Calculated properties

crystal  case  functional  remark  harmonic O-H stretch wavenumber [cm-1]  O-H bond length [Å]  Bader charge of H [e]
H_i in amorphous InGaZnO₄ with a low mass density of 5.53 g/cm³  -1 charge state, OH with O bonded to In×2 (2.19/2.30 Å), d(H···O) = 2.24 Å to the next O  r2SCAN  a learned potential made the glass; this method's wavenumbers just missed their lab check  3672  0.970  0.56